{"compound": "low-density a-InGaZnO4 (ρ = 5.53 g/cm³)", "system": "O atom (bonded to 1 In and 2 Ga; 2.29 Å from the defect) at an O vacancy holding two H (charge +2; as one H on metal and a hydroxyl; the missing O was bonded to 1 In, 1 Ga and 1 Zn; nearest metals Zn at 1.9 Å, In at 2.1 Å, Ga at 2.7 Å, Zn at 3.4 Å and Zn at 3.4 Å)", "method": "LAK on r²SCAN geometries", "remark": "such values missed their lab check; a learned potential made the glass", "quadrupole coupling C_Q of ¹⁷O [MHz]": 4.85}